First-principles data

- Cs1 Te1 Tl1 (P3m1, no. 156), (112̄0) surface, film 7.5 angstroms in thickness: HISS+SOC electron affinity (EA) 2.11 eV
- Ag2 O4 Se1 (Fddd, no. 70), (001) surface, film 12.5 angstroms in thickness: HISS electron affinity (EA) 4.61 eV
- Ge1 Sn1 Te2 (Pmc2₁, no. 26), two-dimensional crystal, number of layers: 1: LDA (remark: doubtful) electron affinity (EA) 3.49 eV
- Ce1 Li2 N2 (P3̄m1, no. 164), (101̄1) surface, film 10.7 angstroms in thickness: r2SCAN electron affinity (EA) 1.85 eV
- Cs2Po5 (C2/m), (001) surface, 5.3 Å film: HSEsol electron affinity (EA) 2.56 eV
- F8 Fe2 Mn1 (I4̄2m, no. 121), (101) surface, film 4.3 angstroms in thickness: HSE06 (remark: not the ground state) electron affinity (EA) 5.90 eV
- Zn2WO4 (C2/c), (001) surface, 6.5 Å film: PBEsol (remark: doubtful: the cells may differ in a second way, such as a distortion that only some of them made, so their differences needn't come from the stated change) electron affinity (EA) 3.65 eV
- Br6 Ir1 Na1 Rb2 (P3̄m1, no. 164), (101̄0) surface, film 19.1 angstroms in thickness: HSE06 electron affinity (EA) 2.57 eV
- Cd3 S5 Zn2 (C2, no. 5), (100) surface, film 17.9 angstroms in thickness: LDA electron affinity (EA) 5.11 eV
- I4 Mg1 V1 (P2/m, no. 10), two-dimensional crystal, layer count 2: HISS electron affinity (EA) 2.67 eV
- Li2O (P42/mnm), (001) surface, 18.4 Å film: PBEsol electron affinity (EA) 1.78 eV
- Cl6 Cr1 Rb1 V1 (P312, no. 149), (112̄0) surface, film 12.4 angstroms in thickness: r2SCAN electron affinity (EA) 5.15 eV
- As1 Ba2 O1 P1 Zn2 (Cm, no. 8), (010) surface, film 4.0 angstroms in thickness: GAM electron affinity (EA) 2.63 eV
- Ba1 F4 Mn1 (Cmc2₁, no. 36), (010) surface, film 22.6 angstroms in thickness: PBEsol (remark: not the ground state) electron affinity (EA) 2.06 eV
- At1 P1 Zn2 (I4̄2d, no. 122), (110) surface, film 4.2 angstroms in thickness: HSE12 electron affinity (EA) 2.98 eV
- Na1 P1 Se3 (C2/m, no. 12), (010) surface, film 15.3 angstroms in thickness: GAM electron affinity (EA) 3.08 eV
- Y2PdAs2 (P63mc), (11-20) surface, 8.5 Å film: r2SCAN electron affinity (EA) 3.53 eV
- Hg3 S1 Se2 (Cmc2₁, no. 36), (100) surface, film 19.2 angstroms in thickness: HLE17 electron affinity (EA) 6.19 eV
- K3 Nb1 Se2 Te2 (Fmm2, no. 42), (110) surface, film 16.2 angstroms in thickness: HSE06 electron affinity (EA) 3.48 eV
- Cd1 S1 Se1 Zn1 (Pm, no. 6), (010) surface, film 18.1 angstroms in thickness: HSE06 electron affinity (EA) 3.88 eV
- Au1 Na1 Se2 (P2₁/c, no. 14), (010) surface, film 16.7 angstroms in thickness: vdW-DF-cx electron affinity (EA) 4.51 eV
- B-Ta₂O₅ (C2/c, no. 15), (001) surface, film 10.7 angstroms in thickness: PBEsol electron affinity (EA) 5.25 eV; vs lab value: Ta2O5 (phase not stated): electron affinity = 3.3 eV
- GeSi3 (Pmmn), (001) surface, 16.4 Å film, hydrogen-capped: LDA electron affinity (EA) 3.90 eV
- Pb3S2Se (P21/m), (010) surface, 6.3 Å film: PBEsol electron affinity (EA) 3.99 eV